Relaxed structures from a DFT study of Pd on Ga's site in GaP (F-43m)

They can include metastable forms and reference structures, such as a clean host or a free molecule. Learned potentials proposed many of the starting structures, and made any amorphous part.

A periodic cell (Ga107P108Pd, charge +1), relaxed in HSE06:
216
Lattice="0 0 16.3558 0 16.3559 0 -16.3559 0 0" pbc="T T T"
Ga -5.445 0.001 -0.001
Ga -8.178 2.721 0.001
Ga -2.708 2.734 0.007
Ga -5.45 5.448 0.001
Ga -0.002 5.465 0.002
Ga -13.626 8.177 0.001
Ga -2.729 8.177 0
Ga -16.353 10.889 0.001
Ga -10.904 10.906 0.004
Ga -13.647 13.619 0.011
Ga -8.178 13.633 0
Ga -10.911 16.352 0.004
P -15.055 1.373 1.402
P -9.545 1.36 1.361
P -4.072 1.362 1.355
P -12.287 4.074 1.367
P -6.811 4.083 1.361
P -1.364 4.106 1.368
P -14.991 6.819 1.364
P -9.542 6.807 1.363
P -4.094 6.818 1.362
P -12.261 9.536 1.363
P -1.363 9.536 1.363
P -6.811 9.55 1.361
P -14.988 12.245 1.369
P -9.544 12.273 1.362
P -4.064 12.285 1.361
P -12.287 14.995 1.36
P -6.811 14.996 1.359
P -1.273 14.993 1.356
Ga -8.178 -0.001 2.723
Ga -2.686 0.026 2.709
Ga -10.907 2.72 2.724
Ga -5.445 2.725 2.724
Ga -8.175 5.447 2.724
Ga -13.63 5.459 2.728
Ga -2.735 5.464 2.732
Ga -10.897 8.176 2.727
Ga -5.455 8.181 2.725
Ga 0.001 8.178 2.729
Ga -13.618 10.89 2.735
Ga -8.177 10.911 2.723
Ga -2.721 10.902 2.724
Ga -10.912 13.632 2.724
Ga -5.444 13.638 2.718
Ga -13.649 16.347 2.732
Ga -0.027 2.768 2.764
Ga -16.319 13.603 2.751
P -12.276 1.364 4.086
P -6.811 1.362 4.082
P -1.359 1.371 4.108
P -14.984 4.105 4.106
P -9.543 4.085 4.085
P -4.089 4.09 4.089
P -12.262 6.815 4.089
P -6.816 6.815 4.087
P -1.364 6.818 4.091
P -14.99 9.536 4.092
P -9.536 9.543 4.087
P -4.09 9.544 4.086
P -12.264 12.265 4.091
P -6.808 12.274 4.082
P -1.364 12.261 4.094
P -14.988 14.987 4.108
P -9.544 14.994 4.083
P -4.061 14.995 4.067
Ga -5.441 0.006 5.44
Ga -8.176 2.724 5.449
Ga -5.453 10.907 5.449
Ga -8.177 13.633 5.445
Ga -10.905 16.352 5.449
Ga -16.353 -0.001 5.465
Ga -13.629 2.726 5.459
Ga -2.735 2.734 5.463
Ga -10.901 5.45 5.452
Ga -5.455 5.454 5.452
Ga -0.008 5.462 5.463
Ga -13.626 8.176 5.455
Ga -8.177 8.179 5.451
Ga -2.728 8.181 5.452
Ga -16.347 10.899 5.457
Ga -10.898 10.903 5.453
Ga -13.619 13.622 5.464
Ga -2.72 13.632 5.453
P -14.99 1.364 6.82
P -9.541 1.361 6.811
P -4.092 1.363 6.818
P -12.263 4.088 6.817
P -6.817 4.088 6.813
P -1.364 4.091 6.819
P -14.989 6.817 6.819
P -9.54 6.815 6.814
P -4.091 6.816 6.813
P -12.263 9.541 6.815
P -6.814 9.543 6.813
P -1.363 9.542 6.814
P -14.99 12.265 6.819
P -9.536 12.269 6.813
P -4.09 12.27 6.811
P -12.261 14.993 6.819
P -6.81 14.995 6.805
P -1.363 14.993 6.819
Ga -13.626 -0.001 8.178
Ga -8.177 0.002 8.178
Ga -2.729 0 8.178
Ga -10.899 2.725 8.178
Ga -5.458 2.726 8.18
Ga 0 2.727 8.179
Ga -13.627 5.451 8.179
Ga -8.178 5.452 8.178
Ga -2.73 5.454 8.179
Ga -10.902 8.177 8.178
Ga -5.453 8.179 8.177
Ga -0.002 8.179 8.177
Ga -13.626 10.902 8.179
Ga -8.177 10.904 8.177
Ga -2.728 10.904 8.174
Ga -10.897 13.63 8.18
Ga -5.455 13.631 8.174
Ga 0.001 13.627 8.178
P -12.265 1.362 9.541
P -6.816 1.362 9.546
P -1.365 1.364 9.538
P -14.993 4.089 9.54
P -9.539 4.087 9.543
P -4.093 4.089 9.54
P -12.265 6.814 9.542
P -6.816 6.815 9.541
P -1.365 6.817 9.538
P -14.989 9.537 9.538
P -9.54 9.542 9.541
P -4.091 9.542 9.539
P -12.262 12.267 9.541
P -6.816 12.269 9.54
P -1.364 12.265 9.537
P -14.992 14.992 9.537
P -9.543 14.994 9.549
P -4.093 14.994 9.538
Ga -10.913 0.003 10.914
Ga -5.45 -0.002 10.908
Ga -13.625 2.73 10.898
Ga -8.181 2.724 10.909
Ga -2.728 2.727 10.898
Ga -16.353 5.459 10.897
Ga -10.902 5.451 10.904
Ga -5.456 5.451 10.904
Ga -13.627 8.177 10.904
Ga -8.178 8.178 10.903
Ga -2.73 8.176 10.901
Ga -10.901 10.904 10.905
Ga -5.455 10.904 10.902
Ga -0.008 10.893 10.894
Ga -13.631 13.628 10.898
Ga -8.175 13.632 10.908
Ga -2.735 13.625 10.893
Ga -0.002 16.354 10.892
P -15 1.366 12.257
P -9.547 1.36 12.275
P -4.079 1.365 12.271
P -12.269 4.087 12.268
P -6.815 4.085 12.27
P -1.371 4.1 12.256
P -14.993 6.816 12.266
P -9.539 6.813 12.268
P -4.094 6.816 12.266
P -12.263 9.539 12.267
P -6.818 9.543 12.267
P -1.364 9.536 12.263
P -14.985 12.25 12.251
P -9.543 12.271 12.27
P -4.09 12.266 12.265
P -12.289 14.989 12.284
P -6.812 14.995 12.273
P -1.364 14.988 12.252
Ga -13.668 0.012 13.642
Ga -8.178 -0.001 13.634
Ga -10.915 2.722 13.634
Ga -5.449 2.724 13.632
Ga -16.34 2.755 13.602
Ga -8.181 5.447 13.632
Ga -13.624 5.459 13.625
Ga -2.728 5.458 13.628
Ga -10.899 8.178 13.63
Ga -5.459 8.176 13.629
Ga 0 8.177 13.628
Ga -13.629 10.897 13.63
Ga -8.177 10.907 13.631
Ga -2.736 10.89 13.621
Ga -10.908 13.632 13.635
Ga -5.445 13.632 13.63
Ga -0.028 13.59 13.59
Ga -2.706 16.349 13.625
P -12.289 1.354 15.003
P -6.811 1.361 14.994
P -1.326 1.378 14.983
P -14.999 4.101 14.99
P -9.547 4.08 14.995
P -4.081 4.086 14.99
P -12.264 6.815 14.994
P -6.816 6.809 14.994
P -1.365 6.819 14.991
P -14.99 9.535 14.991
P -9.54 9.545 14.994
P -4.093 9.537 14.992
P -1.36 12.245 14.984
P -12.275 12.268 14.992
P -6.811 12.274 14.994
P -15.057 14.948 14.99
P -9.545 14.995 14.996
P -4.072 15 14.994
Pd -16.33 0.007 16.348
Ga -13.664 2.719 16.343
Ga -5.442 10.915 16.349
Ga -2.689 13.641 16.329
Ga -10.911 5.443 16.352
Ga -8.177 8.178 16.353

A periodic cell (Ga107P108Pd, charge +1, net moment 2 μB), relaxed in HSE06:
216
Lattice="0 0 16.3558 0 16.3559 0 -16.3559 0 0" pbc="T T T"
Ga -5.453 0.003 -0.001
Ga -8.179 2.724 0.001
Ga -2.728 2.739 0.005
Ga -5.455 5.453 0.002
Ga -0.005 5.46 0.004
Ga -13.629 8.177 0.002
Ga -2.728 8.178 0
Ga -16.353 10.895 0
Ga -10.901 10.901 0.004
Ga -13.626 13.615 0.008
Ga -8.179 13.631 0
Ga -10.905 16.35 0.005
P -1.293 15.03 1.345
P -15.039 1.345 1.413
P -9.543 1.361 1.363
P -4.088 1.369 1.358
P -12.289 4.07 1.369
P -6.816 4.088 1.362
P -1.367 4.097 1.367
P -14.994 6.817 1.364
P -9.545 6.809 1.363
P -4.092 6.817 1.362
P -12.264 9.537 1.363
P -1.362 9.539 1.362
P -6.807 9.551 1.361
P -14.986 12.253 1.364
P -9.541 12.269 1.363
P -4.06 12.293 1.358
P -12.274 14.991 1.364
P -6.814 14.996 1.36
Ga -8.179 0 2.725
Ga -2.702 0.04 2.714
Ga -10.905 2.721 2.727
Ga -5.454 2.732 2.728
Ga -13.633 5.456 2.728
Ga -8.178 5.451 2.726
Ga -2.733 5.46 2.731
Ga -10.9 8.177 2.727
Ga -5.452 8.183 2.724
Ga 0 8.178 2.728
Ga -13.621 10.894 2.733
Ga -8.175 10.909 2.724
Ga -2.718 10.908 2.72
Ga -16.317 13.629 2.73
Ga -10.904 13.628 2.728
Ga -5.445 13.64 2.717
Ga -13.628 16.342 2.742
Ga -0.023 2.755 2.754
P -12.267 1.365 4.094
P -6.815 1.364 4.086
P -1.362 1.373 4.109
P -14.988 4.099 4.102
P -9.543 4.088 4.087
P -4.091 4.092 4.091
P -12.265 6.814 4.089
P -6.815 6.818 4.087
P -1.364 6.818 4.09
P -14.991 9.538 4.09
P -9.536 9.543 4.087
P -4.086 9.549 4.084
P -12.264 12.265 4.091
P -6.806 12.273 4.082
P -1.36 12.277 4.08
P -14.985 14.99 4.108
P -9.541 14.993 4.087
P -4.066 14.998 4.069
Ga -5.443 0.01 5.442
Ga -16.348 10.907 5.449
Ga -5.45 10.908 5.448
Ga -8.175 13.632 5.447
Ga -2.719 13.636 5.45
Ga -16.354 0 5.464
Ga -13.63 2.726 5.459
Ga -8.179 2.726 5.452
Ga -2.736 2.737 5.465
Ga -10.903 5.451 5.453
Ga -5.455 5.456 5.453
Ga -0.007 5.459 5.46
Ga -13.628 8.177 5.454
Ga -8.177 8.179 5.451
Ga -2.727 8.183 5.45
Ga -10.899 10.902 5.453
Ga -13.619 13.621 5.464
Ga -10.902 16.351 5.454
P -14.992 1.364 6.82
P -9.541 1.362 6.814
P -4.092 1.365 6.819
P -12.266 4.089 6.818
P -6.818 4.09 6.814
P -1.365 4.093 6.82
P -14.991 6.816 6.818
P -9.541 6.815 6.814
P -4.09 6.819 6.813
P -12.264 9.54 6.814
P -6.813 9.544 6.812
P -1.362 9.546 6.809
P -14.991 12.264 6.819
P -9.536 12.268 6.812
P -4.086 12.271 6.808
P -12.263 14.992 6.819
P -6.809 14.995 6.806
P -1.363 14.994 6.819
Ga -8.177 0.002 8.177
Ga -2.729 0.001 8.179
Ga -10.903 2.725 8.18
Ga -5.458 2.728 8.18
Ga -0.002 2.727 8.18
Ga -13.63 5.451 8.181
Ga -8.18 5.453 8.179
Ga -2.73 5.457 8.18
Ga -10.903 8.177 8.179
Ga -5.453 8.18 8.177
Ga -0.003 8.179 8.176
Ga -13.627 10.9 8.179
Ga -8.177 10.904 8.177
Ga -2.726 10.905 8.173
Ga -10.898 13.628 8.178
Ga -5.452 13.632 8.174
Ga 0.001 13.627 8.178
Ga -13.628 16.354 8.179
P -12.268 1.361 9.543
P -6.818 1.363 9.544
P -1.366 1.364 9.539
P -14.995 4.088 9.543
P -9.542 4.088 9.543
P -4.093 4.091 9.54
P -12.267 6.813 9.542
P -6.816 6.816 9.54
P -1.364 6.816 9.541
P -14.991 9.536 9.54
P -9.54 9.541 9.54
P -4.089 9.543 9.538
P -12.263 12.265 9.54
P -6.814 12.269 9.538
P -1.364 12.265 9.538
P -14.993 14.991 9.539
P -9.542 14.992 9.545
P -4.092 14.994 9.539
Ga -10.91 0.003 10.911
Ga -13.63 2.727 10.902
Ga -8.183 2.725 10.907
Ga -2.73 2.727 10.899
Ga -10.905 5.45 10.905
Ga -5.457 5.452 10.905
Ga 0 5.453 10.904
Ga -13.63 8.174 10.905
Ga -8.179 8.177 10.903
Ga -2.729 8.178 10.901
Ga -10.902 10.902 10.904
Ga -5.454 10.903 10.901
Ga -0.006 10.895 10.896
Ga -13.63 13.626 10.897
Ga -8.176 13.63 10.905
Ga -2.733 13.625 10.895
Ga -5.455 16.354 10.903
Ga -0.004 16.353 10.894
P -15.002 1.359 12.265
P -9.547 1.36 12.273
P -4.091 1.368 12.263
P -12.271 4.085 12.27
P -6.818 4.088 12.269
P -1.372 4.089 12.267
P -14.995 6.812 12.269
P -9.542 6.813 12.268
P -4.092 6.816 12.266
P -12.265 9.537 12.267
P -6.816 9.542 12.266
P -1.364 9.538 12.265
P -14.985 12.253 12.254
P -9.541 12.267 12.267
P -4.09 12.266 12.265
P -12.281 14.985 12.278
P -6.815 14.994 12.269
P -1.366 14.99 12.257
Ga -13.652 0.008 13.636
Ga -8.179 -0.001 13.632
Ga -16.349 2.731 13.621
Ga -10.912 2.723 13.633
Ga -5.454 2.726 13.63
Ga -8.183 5.449 13.631
Ga -13.63 5.452 13.629
Ga -2.729 5.456 13.629
Ga -10.903 8.175 13.631
Ga -5.457 8.177 13.629
Ga -0.001 8.177 13.63
Ga -13.628 10.897 13.63
Ga -8.177 10.903 13.63
Ga -2.733 10.896 13.622
Ga -10.903 13.628 13.633
Ga -5.453 13.628 13.626
Ga -0.017 13.604 13.597
Ga -2.727 16.35 13.615
P -12.282 1.351 15.002
P -6.816 1.363 14.993
P -1.371 1.359 14.997
P -15.004 4.088 14.996
P -9.547 4.082 14.996
P -4.092 4.092 14.989
P -12.27 6.812 14.995
P -6.818 6.813 14.993
P -1.365 6.816 14.992
P -14.991 9.537 14.992
P -9.541 9.54 14.993
P -4.09 9.54 14.992
P -12.264 12.261 14.99
P -6.814 12.271 14.993
P -1.357 12.255 14.984
P -15.024 14.946 14.996
P -9.543 14.993 14.995
P -4.086 15.001 14.988
Pd -16.324 0.013 16.338
Ga -13.661 2.707 16.344
Ga -5.439 10.917 16.347
Ga -2.693 13.654 16.318
Ga -10.914 5.441 16.353
Ga -8.177 8.178 16.353

A periodic cell (Ga107P108Pd, charge -1, net moment 2 μB), relaxed in HSE06:
216
Lattice="0 0 16.3558 0 16.3559 0 -16.3559 0 0" pbc="T T T"
Ga -5.445 0.005 0.001
Ga -13.661 2.694 0.012
Ga -8.179 2.725 0.002
Ga -10.911 5.444 0.002
Ga -0.005 5.445 0.001
Ga -5.477 5.477 0
Ga -13.631 8.176 0.002
Ga -8.179 8.18 0.002
Ga -2.725 8.179 0.002
Ga -16.35 10.909 0.004
Ga -10.883 10.883 0.003
Ga -5.444 10.911 0.002
Ga -8.176 13.631 0.002
Ga -2.694 13.661 0.012
Ga -10.909 16.35 0.004
P -15.028 1.301 1.323
P -1.301 15.027 1.323
P -9.542 1.361 1.364
P -4.088 1.374 1.359
P -12.277 4.078 1.359
P -6.818 4.092 1.365
P -1.374 4.089 1.359
P -14.995 6.813 1.364
P -9.543 6.811 1.364
P -4.092 6.818 1.365
P -12.263 9.535 1.366
P -6.811 9.543 1.364
P -1.361 9.542 1.364
P -14.979 12.258 1.368
P -9.535 12.263 1.366
P -4.078 12.277 1.359
P -12.258 14.979 1.368
P -6.813 14.995 1.364
Ga -13.647 0.006 2.697
Ga -8.177 0 2.727
Ga -16.346 2.693 2.682
Ga -10.911 2.722 2.725
Ga -5.45 2.722 2.725
Ga -13.634 5.443 2.724
Ga -8.181 5.449 2.728
Ga -2.722 5.451 2.725
Ga -10.905 8.172 2.729
Ga -5.449 8.181 2.728
Ga 0 8.177 2.727
Ga -13.63 10.899 2.73
Ga -8.172 10.905 2.729
Ga -2.722 10.911 2.725
Ga -10.899 13.63 2.73
Ga -5.443 13.634 2.725
Ga -0.006 13.647 2.697
Ga -2.693 16.346 2.682
P -12.271 1.354 4.083
P -6.816 1.364 4.092
P -1.361 1.362 4.076
P -15.002 4.076 4.075
P -9.546 4.086 4.089
P -4.089 4.089 4.089
P -12.27 6.809 4.09
P -6.816 6.816 4.088
P -1.364 6.816 4.092
P -14.992 9.536 4.095
P -9.54 9.54 4.089
P -4.086 9.546 4.089
P -12.264 12.265 4.092
P -6.809 12.27 4.09
P -1.354 12.271 4.083
P -14.989 14.989 4.08
P -9.536 14.992 4.095
P -4.076 15.002 4.075
Ga -10.909 0 5.45
Ga -5.442 0 5.445
Ga -13.635 2.72 5.442
Ga -2.72 2.72 5.443
Ga 0 5.442 5.445
Ga 0 10.909 5.45
Ga -13.633 13.634 5.447
Ga -2.72 13.635 5.442
Ga -16.354 16.354 5.438
Ga -8.182 2.724 5.453
Ga -10.908 5.447 5.454
Ga -5.451 5.451 5.45
Ga -13.631 8.171 5.455
Ga -8.177 8.177 5.452
Ga -2.724 8.183 5.453
Ga -10.903 10.903 5.453
Ga -5.447 10.908 5.454
Ga -8.171 13.631 5.455
P -14.995 1.36 6.813
P -9.547 1.362 6.816
P -4.085 1.363 6.814
P -12.273 4.083 6.813
P -6.818 4.09 6.813
P -1.363 4.085 6.814
P -14.995 6.807 6.815
P -9.543 6.814 6.814
P -4.09 6.818 6.813
P -12.267 9.538 6.816
P -6.813 9.543 6.814
P -1.362 9.547 6.816
P -14.992 12.269 6.817
P -9.538 12.267 6.816
P -4.083 12.273 6.813
P -12.269 14.992 6.817
P -6.807 14.995 6.815
P -1.36 14.995 6.813
Ga -13.635 -0.001 8.181
Ga -8.179 0.001 8.172
Ga -2.721 0.001 8.181
Ga -10.914 2.721 8.181
Ga -5.452 2.726 8.174
Ga -0.001 2.721 8.181
Ga -13.635 5.442 8.181
Ga -8.181 5.451 8.178
Ga -2.726 5.452 8.174
Ga -10.905 8.175 8.179
Ga -5.451 8.181 8.178
Ga 0 8.18 8.172
Ga -13.63 10.904 8.178
Ga -8.175 10.905 8.179
Ga -2.721 10.914 8.181
Ga -10.904 13.63 8.178
Ga -5.441 13.635 8.181
Ga 0.001 13.635 8.181
P -6.822 1.365 9.533
P -1.362 1.362 9.55
P -14.995 4.082 9.55
P -9.548 4.088 9.538
P -4.092 4.092 9.536
P -12.27 6.81 9.539
P -6.817 6.817 9.538
P -1.365 6.822 9.533
P -14.993 9.539 9.539
P -9.54 9.54 9.539
P -4.088 9.548 9.538
P -12.266 12.266 9.541
P -6.81 12.27 9.539
P -9.539 14.993 9.539
P -4.082 14.995 9.55
P -12.275 1.361 9.55
P -1.361 12.276 9.55
P -14.995 14.995 9.55
Ga -5.457 0.007 10.898
Ga -0.001 0.001 10.928
Ga -13.647 2.709 10.93
Ga -8.184 2.725 10.901
Ga -2.731 2.731 10.906
Ga -10.911 5.446 10.906
Ga -5.454 5.454 10.902
Ga -0.007 5.457 10.898
Ga -13.632 8.173 10.903
Ga -8.178 8.179 10.905
Ga -2.725 8.184 10.901
Ga -16.351 10.907 10.907
Ga -10.903 10.903 10.904
Ga -5.446 10.911 10.906
Ga -13.629 13.629 10.91
Ga -8.173 13.632 10.903
Ga -2.709 13.648 10.93
Ga -10.907 16.351 10.907
P -15.006 1.355 12.307
P -9.543 1.362 12.267
P -4.105 1.37 12.255
P -12.272 4.084 12.272
P -6.825 4.093 12.26
P -1.37 4.105 12.255
P -14.994 6.812 12.267
P -9.545 6.813 12.263
P -4.093 6.825 12.26
P -12.265 9.535 12.262
P -6.813 9.545 12.263
P -1.362 9.543 12.267
P -14.99 12.266 12.271
P -9.535 12.266 12.263
P -4.084 12.272 12.272
P -12.266 14.991 12.271
P -6.812 14.995 12.267
P -1.355 15.006 12.307
Ga -8.177 0 13.631
Ga -10.912 2.717 13.637
Ga -5.458 2.734 13.625
Ga -13.641 5.442 13.638
Ga -8.184 5.452 13.629
Ga -2.734 5.458 13.625
Ga -10.906 8.174 13.63
Ga -5.452 8.184 13.629
Ga 0 8.177 13.631
Ga -13.624 10.9 13.629
Ga -8.174 10.906 13.63
Ga -2.717 10.912 13.637
Ga -10.9 13.625 13.629
Ga -5.442 13.641 13.638
Ga -2.723 0.05 13.654
Ga -0.05 2.724 13.654
Ga -16.319 13.649 13.672
Ga -13.649 16.319 13.672
P -12.272 1.356 14.998
P -6.815 1.365 14.992
P -1.441 1.442 15.014
P -15.003 4.08 14.995
P -9.544 4.087 14.993
P -4.136 4.136 14.983
P -12.27 6.811 14.993
P -6.829 6.829 14.988
P -1.365 6.815 14.992
P -14.991 9.54 14.993
P -9.531 9.531 14.989
P -4.087 9.544 14.993
P -12.227 12.227 14.988
P -6.811 12.27 14.993
P -1.356 12.272 14.998
P -9.539 14.991 14.993
P -4.08 15.003 14.995
P -14.934 14.934 15.064
Pd -0.013 0.013 16.224
Ga -2.776 2.776 16.331
Ga -13.581 13.581 16.35

A periodic cell (Ga107P108Pd, charge -2, net moment 1 μB), relaxed in HSE06:
216
Lattice="0 0 16.3558 0 16.3559 0 -16.3559 0 0" pbc="T T T"
Ga -8.181 2.721 0.001
Ga -10.91 5.447 0.009
Ga -0.005 5.433 0.004
Ga -13.633 8.176 0.001
Ga -8.176 8.181 0
Ga -2.725 8.177 0
Ga -5.441 10.917 0.002
Ga -8.179 13.635 -0.001
Ga -2.664 13.683 0.019
Ga -10.931 16.352 0.004
Ga -13.687 2.68 0.063
P -4.071 12.285 1.349
P -1.27 15.052 1.305
P -15.03 1.349 1.425
P -9.549 1.361 1.362
P -4.069 1.368 1.354
P -12.271 4.088 1.364
P -6.815 4.088 1.363
P -1.363 4.073 1.364
P -14.994 6.811 1.363
P -9.538 6.817 1.363
P -4.091 6.815 1.363
P -12.265 9.54 1.363
P -6.812 9.548 1.361
P -1.362 9.544 1.36
P -14.988 12.272 1.36
P -9.544 12.27 1.363
P -12.296 14.995 1.361
P -6.81 14.997 1.359
Ga -13.645 0.047 2.726
Ga -8.179 0.001 2.721
Ga -16.313 2.735 2.737
Ga -10.911 2.727 2.731
Ga -5.437 2.715 2.713
Ga -13.628 5.45 2.732
Ga -2.716 5.44 2.713
Ga -8.176 5.45 2.725
Ga -10.903 8.18 2.725
Ga -5.448 8.183 2.723
Ga -0.001 8.178 2.723
Ga -13.638 10.911 2.717
Ga -8.176 10.913 2.722
Ga -2.722 10.918 2.721
Ga -10.923 13.645 2.711
Ga -5.435 13.637 2.719
Ga -0.017 13.665 2.691
Ga -2.664 16.337 2.674
P -12.246 1.365 4.114
P -6.813 1.364 4.085
P -1.358 1.373 4.083
P -14.989 4.12 4.121
P -9.539 4.092 4.09
P -4.088 4.088 4.086
P -12.263 6.82 4.092
P -6.813 6.818 4.087
P -1.365 6.815 4.089
P -14.992 9.541 4.089
P -9.537 9.546 4.087
P -4.087 9.548 4.084
P -12.269 12.27 4.086
P -6.808 12.274 4.082
P -1.354 12.273 4.083
P -14.988 14.996 4.084
P -9.544 14.993 4.086
P -4.071 15.007 4.072
Ga -16.354 0.003 5.437
Ga -8.176 2.725 5.45
Ga -2.719 2.718 5.445
Ga -5.449 5.451 5.446
Ga -8.177 8.18 5.449
Ga -2.725 8.182 5.445
Ga -10.905 10.91 5.446
Ga -5.449 10.909 5.447
Ga -0.003 10.91 5.446
Ga -13.638 13.639 5.445
Ga -8.176 13.634 5.443
Ga -2.722 13.635 5.438
Ga -5.441 16.354 5.439
Ga -10.895 0.006 5.461
Ga -13.626 2.731 5.453
Ga -16.354 5.467 5.467
Ga -10.904 5.451 5.453
Ga -13.63 8.18 5.452
P -14.993 1.364 6.815
P -9.535 1.366 6.823
P -4.091 1.364 6.815
P -12.264 4.091 6.823
P -6.816 4.092 6.813
P -1.365 4.091 6.817
P -14.99 6.823 6.826
P -9.54 6.817 6.815
P -4.09 6.819 6.811
P -12.264 9.543 6.813
P -6.814 9.544 6.812
P -1.364 9.544 6.812
P -14.992 12.267 6.815
P -9.537 12.269 6.81
P -4.087 12.272 6.808
P -12.265 14.993 6.816
P -6.812 14.995 6.808
P -1.362 14.996 6.812
Ga -13.633 -0.001 8.18
Ga -8.176 0 8.175
Ga -2.725 0.001 8.179
Ga -10.908 2.723 8.185
Ga -5.455 2.726 8.177
Ga -0.002 2.723 8.181
Ga -13.633 5.447 8.185
Ga -8.18 5.45 8.179
Ga -2.729 5.453 8.176
Ga -10.906 8.177 8.179
Ga -5.452 8.18 8.176
Ga -0.004 8.182 8.174
Ga -13.63 10.904 8.176
Ga -8.177 10.907 8.176
Ga -2.725 10.91 8.174
Ga -10.903 13.631 8.176
Ga -5.448 13.633 8.173
Ga -0.001 13.633 8.178
P -12.272 1.362 9.549
P -6.827 1.366 9.535
P -1.365 1.362 9.545
P -14.995 4.085 9.548
P -9.545 4.089 9.545
P -4.095 4.093 9.536
P -12.267 6.812 9.544
P -6.817 6.817 9.539
P -1.367 6.822 9.534
P -14.99 9.53 9.533
P -9.54 9.541 9.539
P -4.09 9.545 9.537
P -12.263 12.264 9.536
P -6.813 12.269 9.538
P -1.365 12.267 9.541
P -14.994 14.993 9.545
P -9.538 14.993 9.539
P -4.091 14.993 9.541
Ga -5.464 0.006 10.894
Ga -13.65 2.706 10.928
Ga -8.188 2.722 10.911
Ga -2.733 2.729 10.907
Ga -10.913 5.443 10.913
Ga -5.456 5.451 10.905
Ga -0.01 5.455 10.901
Ga -13.633 8.17 10.909
Ga -8.18 8.177 10.906
Ga -2.729 8.18 10.903
Ga -16.354 10.889 10.889
Ga -10.904 10.902 10.905
Ga -5.449 10.91 10.905
Ga -13.628 13.624 10.906
Ga -8.176 13.631 10.906
Ga -2.716 13.643 10.916
Ga -10.909 16.347 10.909
Ga -0.005 16.352 10.923
P -4.114 1.365 12.243
P -14.989 12.235 12.235
P -15.008 1.353 12.294
P -9.552 1.361 12.275
P -12.277 4.081 12.275
P -6.824 4.09 12.266
P -1.368 4.101 12.255
P -14.995 6.807 12.271
P -9.545 6.811 12.267
P -4.095 6.82 12.263
P -12.264 9.533 12.265
P -6.816 9.543 12.264
P -1.365 9.539 12.265
P -9.538 12.266 12.264
P -4.088 12.27 12.268
P -12.271 14.992 12.268
P -6.815 14.993 12.268
P -1.363 14.992 12.283
Ga -8.181 -0.001 13.635
Ga -2.715 0.053 13.634
Ga -5.45 2.73 13.626
Ga -13.65 5.428 13.65
Ga -8.188 5.445 13.634
Ga -2.733 5.449 13.627
Ga -10.908 8.171 13.633
Ga -5.455 8.179 13.63
Ga -0.002 8.175 13.633
Ga -13.626 10.903 13.625
Ga -8.176 10.906 13.631
Ga -2.719 10.912 13.638
Ga -16.313 13.619 13.621
Ga -10.911 13.625 13.628
Ga -5.437 13.643 13.641
Ga -10.936 2.703 13.653
Ga -0.064 2.698 13.658
Ga -13.687 16.293 13.675
P -12.309 1.349 15.007
P -6.813 1.363 14.993
P -1.398 1.36 14.995
P -15.008 4.061 15.002
P -9.552 4.081 14.995
P -4.114 4.113 14.991
P -12.272 6.807 14.994
P -6.827 6.821 14.99
P -1.365 6.811 14.994
P -14.993 9.541 14.992
P -9.535 9.533 14.99
P -4.091 9.541 14.992
P -12.246 12.242 14.991
P -6.813 12.271 14.992
P -1.357 12.273 14.983
P -15.029 14.931 15.006
P -9.549 14.994 14.995
P -4.069 15.002 14.988
Pd -16.301 0.047 16.309
Ga -2.715 2.722 16.303
Ga -5.464 5.462 16.35
Ga -13.645 13.63 16.309
Ga -5.43 0.003 16.353
Ga -16.354 10.919 16.353
Ga -10.895 10.895 16.35
